beta-Si3N4, defect pair of substitutional P on the Si site and the H interstitial (P(Si)–H(i)), charge +1, spin 1/2, about C1 symmetry, nucleus: Si with 4 N at 1.72 to 1.78 Å, 2.7 Å from the atom with the most spin, mean of 2 alike
functional: PBEsol on HSE06 geometries
remark: this charge is never the stable one; the isotropic part lacks core polarization
isotropic hyperfine interaction with the ²⁹Si nucleus: -2.56 MHz
anisotropic ²⁹Si hyperfine constant b (A∥ = a + 2b): -0.49 MHz